First-principles data

At the r²SCAN molecular dynamics level, the recoil ejection of MoH from the surface of H-modified Mo(110) (1.2 H nm⁻² added to the bare surface) (kick along the outward normal to the group MoH as a whole with ligands that it shared with its neighbours, which has 10 Mo-Mo and 2 H-Mo bonds to the surface and whose Mo lies 1.11 Å below the highest atom, 0.84 nm² cell at 0 K) (remark: this method missed its lab check on differences between elements' cohesive energies) shows a threshold recoil energy (at which the Mo leaves as Mo) of 7.65 eV.